Ti₂TaCu₃ (space group P2/m, monoclinic); MACE-MPA-0 (machine-learned potential); mean atomic volume: 14.6 Å3/atom
RbIrS₂ (space group R3̄m, rhombohedral); r2SCAN; hole effective mass (harmonic mean over directions): 0.860 m₀
Ta₄Ti₃ (space group P6/mmm, hexagonal); PBEsol; electronic density of states near the Fermi level (within about 0.2 eV): 1.462 states/eV per atom; shear modulus (VRH average): 25.30 GPa; Young's modulus E in the Hill approximation: 72.11 GPa; second-order elastic constant C11: 185.3 GPa; second-order elastic constant C12: 129.0 GPa; second-order elastic constant C13: 146.1 GPa
W2Cr3Mo (space group Amm2); MACE-MPA-0 (machine-learned potential); formation enthalpy: 0.09 eV atom⁻¹